{"formula": "wurtzite CdS", "sg": "P63mc", "case": "interstitial Mo", "xc": "r2SCAN+rVV10", "distance from the Mo atom to its nearest neighbour, S (charge +3) [Å]": 2.60, "distance from the Mo atom to its nearest neighbour, S (charge +1) [Å]": 2.51, "distance from the Mo atom to its nearest neighbour, S (charge 0) [Å]": 2.46}